Computed values

With PBEsol, we obtain for a freestanding sheet of TiTaS2Te2 (+2% biaxial strain in its plane) a N(E) within ~0.2 eV of EF of 0.595 states/eV per atom, a strain energy per atom of 6.897 meV atom⁻¹ and a mean in-plane stress (σxx + σyy)/2 (negative in compression) of 1.603 N/m.
Calculations on L10 PdMn with r2SCAN (remark: not the ground state) yield a N(E) within ~0.2 eV of EF of 0.329 states/eV per atom, a ⟨vF⟩ of 8.037 10⁵ m/s, a spin polarization ratio near the Fermi energy of -14.36 % and a maximum local spin moment of 4.155 μB. Experimentally, PdMn (CuAuI type, P4/mmm) has an ordered moment of 4.4 μB (for Mn, 298 K, neutron diffraction).
Calculations on Sr4In2PN (Amm2) with LDA (remark: doubtful: the average over energy may be far from the value at the Fermi level itself, and can even change the other way) yield a N(E) within ~0.2 eV of EF of 0.486 states/eV per atom.
With PBE+D3(BJ), we obtain for ReAsF (P-6m2) (at 1 GPa) a N(E) within ~0.2 eV of EF of 0.673 states/eV per atom.
With LAK, we obtain for Pb2AsVO6 (Pmm2) (on the lattice of Pb2AsTaO6) a N(E) within ~0.2 eV of EF of 0.213 states/eV per atom, a spin polarization ratio near the Fermi energy of 73.57 % and a maximum local spin moment of 0.325 μB.
Calculations on TaSbSe5 (I4mm) with r2SCAN yield a N(E) within ~0.2 eV of EF of 0.445 states/eV per atom.
Calculations on Mo6CoCu (Pm-3) with PBEsol yield a N(E) within ~0.2 eV of EF of 1.229 states/eV per atom.
Calculations on AlSi2O6 (C222) (-3% biaxial strain in the (001) plane, other dimensions held) with PBEsol yield a N(E) within ~0.2 eV of EF of 0.685 states/eV per atom, a strain energy per atom of 19.51 meV atom⁻¹ and an average in-plane stress (tensile positive) of -6.762 GPa.
With PBE, we obtain for ordered Ta0.25Nb0.75C (Pmmm) (+3% uniaxial strain along [001]) a N(E) within ~0.2 eV of EF of 0.352 states/eV per atom.
Calculations on Zr2Ag (I4/mmm) with PBE yield a N(E) within ~0.2 eV of EF of 0.624 states/eV per atom and a ⟨vF⟩ of 4.074 10⁵ m/s.
Calculations on NaAlSi (P4/nmm) (+0.75% biaxial strain in the (001) plane) with PBEsol yield a N(E) within ~0.2 eV of EF of 0.138 states/eV per atom, a strain energy per atom of 0.484 meV atom⁻¹ and an average in-plane stress (tensile positive) of 0.759 GPa.
With vdW-DF-C09, we obtain for HfAuGa (P-6m2) (+3% biaxial strain in the (0001) plane) a N(E) within ~0.2 eV of EF of 0.465 states/eV per atom, a strain energy per atom of 29.50 meV atom⁻¹ and an average in-plane stress (tensile positive) of 8.168 GPa.
With optB86b-vdW, we obtain for NiCu2Zn (P4/mmm) a N(E) within ~0.2 eV of EF of 0.287 states/eV per atom and a ⟨vF⟩ of 6.251 10⁵ m/s.
Calculations on CoNiAu2Sn4 (P2/m) (+2% biaxial strain in the (100) plane) with LDA yield a N(E) within ~0.2 eV of EF of 0.521 states/eV per atom.
Calculations on Ti4CN (I-4m2) with rSCAN yield a N(E) within ~0.2 eV of EF of 0.483 states/eV per atom.
With optB88-vdW, we obtain for CuCd (Pm-3m) (+1% biaxial strain in the (001) plane) a N(E) within ~0.2 eV of EF of 0.265 states/eV per atom, a ⟨vF⟩ of 14.19 10⁵ m/s and an average in-plane stress (tensile positive) of 0.659 GPa.